First-principles data

ordered CdS0.8Se0.2 in R3m, +0.8% biaxial strain in the (10-10) plane
functional: PBEsol
remark: doubtful: the differences between the cells may be largely numerical noise or rounding
orientationally averaged effective hole mass (harmonic average): 0.289 m_e

Cu
functional: WC
electronic density of states at the Fermi level N(EF): 0.286 states/eV per atom
average electron speed at the Fermi level: 11.37 10⁵ m/s
elastic constant C11: 202.0 GPa
elastic constant C12: 153.6 GPa
measured: C11 168.4 GPa (single crystal, 300 K, adiabatic), C12 121 GPa (fcc, single crystal)

Cs3Mn2CrF12 in Amm2
functional: PET-OMat-S (machine-learned potential)
Hill-averaged shear modulus GH: 13.36 GPa
Hill Young's modulus EH: 34.46 GPa

Zr2SiPb in Pmn21
functional: PBEsol
ΔEf: -0.50 eV per atom